Simulation summary

Q: What does r²SCAN+rVV10 give for C11H10N2O2 (space group Cc)?
A: The valence-band separation E_v1 − E_v2 is 0.00 eV.

Task: estimate the r²SCAN+rVV10 result for C12H11NO7 (space group P-1).
Answer: valence-band separation E_v1 − E_v2 0.00 eV

Task: estimate the r²SCAN+rVV10 result for In2SeS (space group R3m).
Answer: valence-band separation E_v1 − E_v2 1.16 eV

Task: estimate the r²SCAN result for rubidium hexafluorogermanate (space group P-3m1).
Answer: valence-band separation E_v1 − E_v2 0.00 eV

Task: estimate the r²SCAN result for NaLi3BaB6O12 (space group R-3).
Answer: valence-band separation E_v1 − E_v2 0.02 eV

Q: What does r²SCAN+rVV10 give for C4H10O6Zn (space group C2/c)?
A: The valence-band separation E_v1 − E_v2 is 0.00 eV.

Task: estimate the r²SCAN+rVV10 result for Ba3Si2P4 (space group C2/c).
Answer: valence-band separation E_v1 − E_v2 0.23 eV

Q: What does r²SCAN give for half-Heusler YAuSn (space group F-43m)?
A: The valence-band separation E_v1 − E_v2 is 0.00 eV.

Q: What does r²SCAN give for Ca2YSbO6 (space group Pc)?
A: The valence-band separation E_v1 − E_v2 is 0.00 eV.

Q: What does r²SCAN give for K2Pt(CN)4Br2 (space group P2_1/c)?
A: The valence-band separation E_v1 − E_v2 is 0.08 eV.

Task: estimate the r²SCAN+rVV10 result for NaAgSn2Cl6 (space group R3).
Answer: valence-band separation E_v1 − E_v2 0.10 eV

Q: What does r²SCAN give for Sr3CaPtO6 (space group R-3c)?
A: The valence-band separation E_v1 − E_v2 is 0.18 eV.

Task: estimate the r²SCAN+rVV10 result for C14H14O5 (space group P-1).
Answer: valence-band separation E_v1 − E_v2 0.06 eV

Task: estimate the r²SCAN+rVV10 result for Rb2PbZrSe4 (space group P2/m).
Answer: valence-band separation E_v1 − E_v2 0.64 eV

Task: estimate the r²SCAN result for barium metasilicate (space group P2_12_12_1).
Answer: valence-band separation E_v1 − E_v2 0.00 eV

Q: What does r²SCAN+rVV10 give for TlAg2InCl6 (space group R3)?
A: The valence-band separation E_v1 − E_v2 is 0.00 eV.

Q: What does r²SCAN give for Tl2ThF6 (space group P-62m)?
A: The valence-band separation E_v1 − E_v2 is 0.00 eV.

Task: estimate the r²SCAN+rVV10 result for C3H3KN10O2 (space group P-1).
Answer: valence-band separation E_v1 − E_v2 0.09 eV

Q: What does r²SCAN+rVV10 give for Y2Ag2Te3Se (space group Cm)?
A: The valence-band separation E_v1 − E_v2 is 0.40 eV.

Task: estimate the r²SCAN+rVV10 result for Li2PdBr6 (space group P-31m).
Answer: valence-band separation E_v1 − E_v2 0.00 eV

Q: What does r²SCAN+rVV10 give for YIn2AlS6 (space group C2/c)?
A: The valence-band separation E_v1 − E_v2 is 0.17 eV.

Task: estimate the r²SCAN result for K3MoO3(PO4) (space group C2/m).
Answer: valence-band separation E_v1 − E_v2 0.07 eV

Q: What does r²SCAN give for La3DyO6 (space group R-3)?
A: The valence-band separation E_v1 − E_v2 is 0.00 eV.

Task: estimate the r²SCAN result for RbV2O4(IO3)3 (space group Ima2).
Answer: valence-band separation E_v1 − E_v2 0.00 eV

Q: What does r²SCAN give for ZnHfTeO6 (space group P-31c)?
A: The valence-band separation E_v1 − E_v2 is 0.00 eV.

Q: What does r²SCAN+rVV10 give for C6H8N6 (space group C2/c)?
A: The valence-band separation E_v1 − E_v2 is 0.00 eV.

Q: What does r²SCAN+rVV10 give for C10H10BaO8S2 (space group C2/c)?
A: The valence-band separation E_v1 − E_v2 is 0.00 eV.

Q: What does r²SCAN+rVV10 give for K3GaS3 (space group P2_1/c)?
A: The valence-band separation E_v1 − E_v2 is 0.00 eV.

Task: estimate the r²SCAN result for FeBeSi (space group I4mm).
Answer: valence-band separation E_v1 − E_v2 1.27 eV

Task: estimate the r²SCAN result for NaTlCO3 (space group C2/m).
Answer: valence-band separation E_v1 − E_v2 0.43 eV

Q: What does r²SCAN+rVV10 give for BaInBrCl2 (space group P2_1/m)?
A: The valence-band separation E_v1 − E_v2 is 0.00 eV.

Q: What does r²SCAN give for LaHo3S6 (space group P2_1/m)?
A: The valence-band separation E_v1 − E_v2 is 0.36 eV.